Computed values

Compound	Space group	Case	Theory	Remark	Result	measured
CO2	P6222, hexagonal	pressure: 9 GPa	mBJ	doubtful	hole conductivity effective mass (directional harmonic mean) 1.937 m_e	-
Ba4HfZrTi2O12	Amm2, orthorhombic	(100) biaxial strain, ε = -1%	DFT-PBE	doubtful	hole conductivity effective mass (directional harmonic mean) 1.345 m_e	-
rhombohedral perovskite LaAlO3	-	+3% (11-20) biaxial strain, out-of-plane dimension fixed	PBE+D3(BJ)	-	hole conductivity effective mass (directional harmonic mean) 1.374 m_e	-
lead aluminum sulfide (PbAl2S4)	Cccm, orthorhombic	-	DFT-PBE	doubtful	hole conductivity effective mass (directional harmonic mean) 0.744 m_e	-
InAlB2N4	Pm	+1% biaxial strain in the (010) plane	DFT-r2SCAN	doubtful	hole conductivity effective mass (directional harmonic mean) 0.590 m_e	-
indium gallium nitride (InGa5N6)	Cm, monoclinic	under uniaxial strain of +3% in the [001] direction	DFT-PBEsol	-	hole conductivity effective mass (directional harmonic mean) 0.362 m_e; strain energy per atom 10.04 meV atom⁻¹; stress along the uniaxial loading direction (positive for tension) 9.102 GPa	-
Ta2O5	Pmmn	-1.5% uniaxial strain along [001]	DFT-PBE	doubtful	hole conductivity effective mass (directional harmonic mean) 2.198 m_e	-
aluminum nitride (AlN)	P63/mmc, hexagonal	-	DFT (LDA)	-	hole conductivity effective mass (directional harmonic mean) 1.808 m_e	-
magnesium zinc oxide (Mg2ZnO3)	P-3m1, trigonal	(11-20) biaxial strain, ε = -0.5%	SCAN	-	hole conductivity effective mass (directional harmonic mean) 1.105 m_e	-
Mo2S3Se	-	sheet, +2% biaxial strain in its plane	GFN1-xTB (tight binding)	-	hole conductivity effective mass (directional harmonic mean) 1.149 m_e; strain energy per atom 7.957 meV atom⁻¹; mean in-plane stress (σxx + σyy)/2 (negative in compression) 1.956 N/m	-
LiYSeTe	P3m1, trigonal	-	LAK	-	hole conductivity effective mass (directional harmonic mean) 0.418 m_e	-
Ba2AlTaO6	P4/mmm	+1.8% shear strain between [100] and [001]	DFT-r2SCAN	doubtful	hole conductivity effective mass (directional harmonic mean) 1.530 m_e	-
cubic NaTaO3	-	+3% (001) biaxial strain, out-of-plane dimension fixed	DFT (LDA)	doubtful	hole conductivity effective mass (directional harmonic mean) 1.672 m_e	-
scandium gallium nitride (Sc5Ga2N7)	R-3m, rhombohedral	(0001) biaxial strain, ε = +1.5%	DFT-PBE	-	hole conductivity effective mass (directional harmonic mean) 0.609 m_e; strain energy per atom 6.866 meV atom⁻¹; mean in-plane stress σ∥ (positive = tensile) 6.707 GPa	-
gallium aluminum nitride (Ga5AlN6)	R3, rhombohedral	(0001) biaxial strain, ε = -0.8%	DFT-PBEsol	-	hole conductivity effective mass (directional harmonic mean) 0.524 m_e; strain energy per atom 2.065 meV atom⁻¹; mean in-plane stress σ∥ (positive = tensile) -3.580 GPa	-
barium strontium fluoride (BaSrF4)	P4/mmm, tetragonal	-	mBJ	doubtful	hole conductivity effective mass (directional harmonic mean) 4.235 m_e	-
magnesium zinc oxide (MgZnO2)	P3m1, trigonal	-	DFT-PBEsol	-	hole conductivity effective mass (directional harmonic mean) 0.802 m_e	-
AgInI2	-	sheet, +0.8% uniaxial strain along a shortest lattice vector	LAK	doubtful	hole conductivity effective mass (directional harmonic mean) 0.826 m_e	-
copper indium gallium oxide (Cu4In3GaO8)	C2/m, monoclinic	-	DFT (LDA)	doubtful	hole conductivity effective mass (directional harmonic mean) 3.724 m_e	-
MgCdZn2Si2O8	C2, monoclinic	-1.5% (010) biaxial strain, out-of-plane dimension fixed	WC	doubtful	hole conductivity effective mass (directional harmonic mean) 2.801 m_e	-
GeS2	P3221, trigonal	-	DFT (LDA)	-	hole conductivity effective mass (directional harmonic mean) 0.830 m_e	-
barium aluminum arsenide (Ba3AlAs3)	Cmce, orthorhombic	strained +0.75% in shear between [010] and [001]	DFT-PBE	-	hole conductivity effective mass (directional harmonic mean) 0.804 m_e; strain energy per atom 0.126 meV atom⁻¹; shear stress 0.140 GPa	-
Pb2ZrGeO6	Amm2, orthorhombic	-	DFT-PBEsol	-	hole conductivity effective mass (directional harmonic mean) 0.525 m_e; GH 41.47 GPa; polycrystalline Young's modulus (Hill) 109.8 GPa; Poisson's ratio (Voigt–Reuss–Hill average) 0.323; polycrystalline longitudinal sound velocity 4.373 km/s	-
gamma-CuBr	F-43m	-	DFT-PBEsol	-	hole conductivity effective mass (directional harmonic mean) 0.369 m_e	hole mass 1.4 m_e (weighted average)